Simulation summary

A neutral Al vacancy (site 1 of 4) in Sr3CaAl8 [Cm] (36-atom cell) was studied in rev-vdW-DF2, where its density of states within about 0.4 eV of the Fermi level equals 0.503 states/eV per atom.

Within HSE06 hybrid DFT, orthorhombic Ru3Co2RhAl6 [Cmmm, orthorhombic] is found to have a density of states within about 0.4 eV of the Fermi level of 0.297 states/eV per atom and an energy of mixing from RuCoAl2 and RuRhAl2 in the P4/mmm structure of 6.006 meV/atom.

Nb on the Hf site (site 2 of 4) in rhombohedral Hf7C3 [R-3m, rhombohedral] (1/28 substitution) was studied in DFT (PBEsol), where its density of states within about 0.4 eV of the Fermi level equals 0.587 states/eV per atom.

Within LDA+SOC, trigonal Mo2C [P-31m, trigonal] is found to have a density of states within about 0.4 eV of the Fermi level of 0.673 states/eV per atom.

Neutral C at an interstitial site in tetragonal TaNi [P4/mmm, tetragonal] (calculated in a cell of 32 atoms) was studied in r2SCAN meta-GGA, where its density of states within about 0.4 eV of the Fermi level equals 0.850 states/eV per atom.

A neutral Ag vacancy in Ca2AuAg [Fm-3m] (32-atom cell) was studied in HSE06 hybrid DFT, where its density of states within about 0.4 eV of the Fermi level equals 0.543 states/eV per atom.

B on the N site (next to 1 Hf, 4 Nb and 1 Ti) in tetragonal HfTi2NbN4 [P4mm, tetragonal] (1/16 substitution) was studied in HSE03, where its density of states within about 0.4 eV of the Fermi level equals 0.334 states/eV per atom.

B on the N site in tetragonal Ba2IrAgN [P4/mmm, tetragonal] (1/6 substitution) was studied in r2SCAN+D3(BJ)-ATM+SOC, where its density of states within about 0.4 eV of the Fermi level equals 0.390 states/eV per atom.

monoclinic Mg8NiPd5Cu2 [P2/m, monoclinic] was studied in DFT (PBEsol), where its density of states within about 0.4 eV of the Fermi level equals 0.393 states/eV per atom and its energy of mixing from Mg4Pd3Cu and Mg4Ni3Cu in the R-3m structure equals 4.428 meV/atom.

Within DFT (PBEsol), a neutral Pd monovacancy in tetragonal Y2RhPd [P4/mmm, tetragonal] (calculated in a cell of 32 atoms) is found to have a density of states within about 0.4 eV of the Fermi level of 0.587 states/eV per atom.

Within r2SCAN meta-GGA, cubic CrRh3 [Pm-3m, cubic] is found to have a density of states within about 0.4 eV of the Fermi level of 1.032 states/eV per atom, a spin polarisation near the Fermi level of 24.84 % and a largest spin moment on one atom of 2.920 μB.

Within SG4, neutral antisite Ni on the Pt sublattice in trigonal La3Pt2NiIn3 [P31m, trigonal] (calculated in a cell of 27 atoms) is found to have a density of states within about 0.4 eV of the Fermi level of 0.696 states/eV per atom.

Within HSE06 hybrid DFT, a neutral P vacancy in UNi2P2 [I4/mmm] (25-atom cell) is found to have a density of states within about 0.4 eV of the Fermi level of 0.295 states/eV per atom, a spin polarisation near the Fermi level of 16.79 %, a net spin moment of the cell of 9.984 μB and a largest spin moment on one atom of 1.917 μB.

Within r2SCAN+D3(BJ), Al substituting for Sn (site 1 of 4) in Sn4S3SeTe4 [P3m1] (1 in 12) is found to have a density of states within about 0.4 eV of the Fermi level of 0.289 states/eV per atom.

Neutral H at an interstitial site in rhombohedral BaPd2Bi3 [R-3m, rhombohedral] (calculated in a cell of 24 atoms) was studied in vdW-DF2, where its density of states within about 0.4 eV of the Fermi level equals 0.412 states/eV per atom.

tetragonal MgHfPt2Bi2 [I-42d, tetragonal] was studied in OFR2, where its density of states within about 0.4 eV of the Fermi level equals 0.123 states/eV per atom.